Calculated properties

| formula | symmetry | functional | total magnetic moment per atom [μB per atom] |
|---|---|---|---|
| ZnNaP | P4/nmm | r2SCAN | 0.00 |
| AcGaO | R-3m | r²SCAN+rVV10 | 0.00 |